DFT results

Mo3SSe5 [#8] / HSE06+D3(BJ) (remark: doubtful: it includes the strain energy of another functional's geometry) / energy of formation: -0.79 eV per atom
MgPd6Ga [P4/mmm] / rev-vdW-DF2 / energy of formation: -0.44 eV per atom
Mg2Cd2SSe2Te [#38] / GGA-PBEsol / energy of formation: -0.82 eV per atom
In2SbAl2P5 [#119] / r²SCAN / energy of formation: -0.27 eV per atom
In2Si2S5O [Cm] / SevenNet-l3i5 (machine-learned potential) / energy of formation: -0.72 eV per atom
Sn6SSeTe4 [#164] / r²SCAN / energy of formation: -0.30 eV per atom
Ba2AlSnP [#11] / rSCAN (remark: doubtful: it includes the strain energy of another functional's geometry) / energy of formation: -0.90 eV per atom
LiTaSe3 [#62] / GGA-PBEsol / energy of formation: -0.72 eV per atom